rearranged form of amorphous SiO2 with OH, then modified (added HF: 0.7 per nm²), recoil ejection of F from the surface, F atom 1.47 Å below the topmost atom, with 1 F-Si bond to the surface, recoil along the outward surface normal, 1.45 nm² cell, 0 K by r²SCAN+rVV10 on r²SCAN geometries (remark: not checked against measurements; a learned potential made the glass) => unrelaxed removal energy of neutral F (all atoms fixed) 7.13 eV
two-dimensional WS₂ monolayer, recoil ejection of S from the surface, kick 25° from the outward normal at a random open azimuth to the S atom, which has 3 S-W bonds to the surface and is outermost, 1.39 nm² cell at 0 K by RPBE on r²SCAN geometries (remark: not checked against measurements) => unrelaxed removal energy of neutral S (all atoms fixed) 5.58 eV
fluorinated monoclinic HfO2(001), with 7.6 bridging F per nm², recoil ejection of O from the surface, momentum imparted along the outward normal to O lying 1.71 Å below the uppermost atom and held to the surface by 3 O-Hf bonds, 1.06 nm² surface cell at 0 K by PBEsol on r²SCAN geometries (remark: not checked against measurements) => unrelaxed removal energy of neutral O (all atoms fixed) 10.21 eV
Si₀.₅Ge₀.₅(100)-2×1 passivated with one hydrogen atom per dimer atom, recoil ejection of SiH from the surface, COM kick to SiH along the outward normal, 3 Si-Ge bonds to slab, group's Si at depth 1.47 Å from topmost atom, A_cell = 1.22 nm², T = 0 K by r²SCAN (remark: not checked against measurements) => single-point removal energy of neutral SiH with no geometry optimization 6.52 eV
surface obtained by adding 5.1 HF units per nm² to clean Si(100) with p(2×2) dimer buckling, recoil ejection of SiF2 from the surface, recoil group: whole SiF₂, direction: outward normal, Si-Si bonds to surface: 2, depth of group's Si below highest atom: 1.37 Å, cell: 1.18 nm², temperature: 0 K by PBEsol on r²SCAN geometries (remark: the same calculation in r2SCAN missed its lab check on differences between elements' cohesive energies) => single-point removal energy of neutral SiF₂ with no geometry optimization 3.43 eV
surface obtained by adding 4.6 H atoms per nm² to bare Cu(111), recoil ejection of H from the surface, outermost surface H, 3-fold coordinated to Cu, kicked straight out along the normal, lateral cell area 0.66 nm², 0 K by r²SCAN (remark: this method missed its lab check on differences between elements' cohesive energies) => unrelaxed removal energy of neutral H (all atoms fixed) 2.70 eV
initially bare W(110), then modified (added F: 3.5 per nm²), recoil ejection of F from the surface, kick along the outward normal to the F atom, which has 2 F-W bonds to the surface and is outermost, 0.85 nm² cell at 0 K by r²SCAN (remark: this method missed its lab check on differences between elements' cohesive energies) => unrelaxed removal energy of neutral F (all atoms fixed) 5.26 eV
clean TiN(100) surface, recoil ejection of Ti from the surface, momentum imparted along the outward normal to Ti lying 0.16 Å below the uppermost atom and held to the surface by 5 Ti-N bonds, 0.71 nm² surface cell at 0 K by r²SCAN (remark: not checked against measurements; the free atom's calculated spin isn't the real one's) => unrelaxed removal energy of neutral Ti (all atoms fixed) 9.31 eV
surface obtained by adding 4.8 Cl atoms per nm² to bare Al(111), recoil ejection of Cl from the surface, 0.83 nm² slab at 0 K, outermost Cl launched along the outward normal, 1 bond to substrate Al by r²SCAN+rVV10 on r²SCAN geometries (remark: the same calculation in r2SCAN missed its lab check on differences between elements' cohesive energies) => unrelaxed removal energy of neutral Cl (all atoms fixed) 5.11 eV
clean HfN(100) surface, recoil ejection of N from the surface, outermost surface N, 5-fold coordinated to Hf, kicked straight out along the normal, lateral cell area 0.82 nm², 0 K by PBEsol on r²SCAN geometries (remark: not checked against measurements) => unrelaxed removal energy of neutral N (all atoms fixed) 9.17 eV
rearranged form of amorphous Si3N4 with F and NH, recoil ejection of SiF from the surface, kick along the outward normal to the group SiF as a whole, which has 3 Si-N bonds to the surface and whose Si lies 1.49 Å below the highest atom, 1.16 nm² cell at 0 K by r²SCAN+rVV10 on r²SCAN geometries (remark: not checked against measurements; a learned potential made the glass) => single-point removal energy of neutral SiF with no geometry optimization 12.46 eV
clean RuAl(110) surface, recoil ejection of Al from the surface, kick along the outward normal to the Al atom, which has 6 Al-Ru and 4 Al-Al bonds to the surface and lies 0.01 Å below the highest atom, 1.00 nm² cell at 0 K by RPBE on r²SCAN geometries (remark: not checked against measurements) => unrelaxed removal energy of neutral Al (all atoms fixed) 6.28 eV